{"formula": "IrAl", "sg": "Pm-3m", "case": "interstitial P, most stable site, P next to 2 Al and 4 Ir", "xc": "r²SCAN", "remark": "the real crystal is probably full of vacancies, unlike this ideal one", "smallest ħω of the three localized P modes in a rigid host lattice [meV]": 45, "intermediate ħω of the three localized P modes in a rigid host lattice [meV]": 62, "highest P vibrational frequency ħω in the rigid-lattice approximation [meV]": 64}
{"formula": "NiAl", "sg": "Pm-3m", "case": "interstitial P, another low site, P next to 4 Ni and 2 Al, 1.41 Å from the nearest ideal Ni site", "xc": "r²SCAN", "smallest ħω of the three localized P modes in a rigid host lattice [meV]": 36, "intermediate ħω of the three localized P modes in a rigid host lattice [meV]": 53, "highest P vibrational frequency ħω in the rigid-lattice approximation [meV]": 57}